* EuCu2Ge2 (Fmmm): rMS-RPBEl computed electronic band gap 0.00 eV
* Ni4Cu5 (I4/mmm): r2SCAN-L computed electronic band gap 0.00 eV
* NbV2Mo3Si2 (C2): HSE06 computed electronic band gap 0.00 eV
* AsO2 (Pnma), isolated sheet, 1 layer: HSE06+D3 computed electronic band gap 5.54 eV
* Ir2Rh (I4/mmm), (110) surface, 9.5 Å film: MS0 computed electronic band gap 0.00 eV
* Mo3NiRu2 (P-6m2), (11-20) surface plane, 8.2 Å film: HSE06 computed electronic band gap 0.00 eV
* Al2NP (Cm), (010) surface plane, 5.2 Å film: PBEsol computed electronic band gap 0.94 eV
* C4Hf2MoNb (R3m), (11-20) surface plane, 4.8 Å film: HSE06 computed electronic band gap 0.00 eV
* S2TeZr (Pm): HSE06+D3(BJ) computed electronic band gap 0.00 eV
* Te3Zr (P2_1/m), isolated sheet, 3 layers: HISS computed electronic band gap 0.00 eV [experiment: bulk Te3Zr (monoclinic, P21/m): band gap = 0 eV (a metal, no gap)]
* Al2CoNi2Ti (Cmmm), (010) surface plane, 18.6 Å film: vdW-DF2 computed electronic band gap 0.00 eV
* Au4NiZn3 (P4/mmm), (110) surface plane, 4.4 Å film: HSE06 computed electronic band gap 0.00 eV
* Sb3Y2Zr (I4/mmm), (100) surface plane, 8.5 Å film: r2SCAN computed electronic band gap 0.00 eV
* Ag6Au5Sn (Immm), (001) surface plane, 6.1 Å film: PBEsol computed electronic band gap 0.00 eV
* AsSY (Pnma), (010) surface plane, 3.8 Å film: PBEsol computed electronic band gap 0.36 eV
* MgS4TeZn4 (R3m): HSE06 computed electronic band gap 1.28 eV
* Co2Fe5Ni5 (C2/m): BEEF-vdW computed electronic band gap 0.00 eV
* PdPtScZr, film with its surfaces parallel to the (110) planes, about 9 Å thick, with Ag for the outermost Pd: LDA computed electronic band gap 0.00 eV
* BaBi2Li2Sr (P-3m1), (11-20) surface plane, 4.9 Å film: HSE12s computed electronic band gap 0.93 eV
* PtIn5 (I4/mcm), (100) surface, 10.5 Å film: PBEsol computed electronic band gap 0.00 eV
* Al2S3 (C2/m), (100) surface plane, 22.3 Å film: HSE12 computed electronic band gap 2.98 eV [experiment: bulk Al2S3 (α, P61): band gap = 4.1 eV (300 K)]
* AgIn2SbSe2 (I-4m2): HSE06 computed electronic band gap 0.22 eV
* Br6CsMn2Rb (P-6m2): HSE06 (remark: not the ground state) computed electronic band gap 3.83 eV
* BiGaO3 (Pmc2_1): PBEsol computed electronic band gap 2.42 eV
* Ti4VN4 (I4/m), (001) surface, 6.3 Å film: HSE06 computed electronic band gap 0.00 eV
* Ir5Ti6W (Cmmm), (010) surface plane, 19.3 Å film: r2SCAN computed electronic band gap 0.00 eV
* AsBaMn2P (I4mm), (100) surface plane, 7.6 Å film: optB88-vdW computed electronic band gap 0.00 eV
* CdCl6CsTl (P312): HISS computed electronic band gap 4.30 eV
* Cu3Pd, film with its surfaces parallel to the (100) planes, about 7 Å thick, with Zn for the outermost Cu: SG4 computed electronic band gap 0.00 eV
* Al5Ni2TaTi2 (P4/mbm), (101) surface plane, 5.3 Å film: HSE06 computed electronic band gap 0.00 eV
* HfZr4CN4 (Imm2): HSE03 computed electronic band gap 0.00 eV
* FeRhCo2 (I-4m2), (100) surface, 3.6 Å film: HSE06 computed electronic band gap 0.00 eV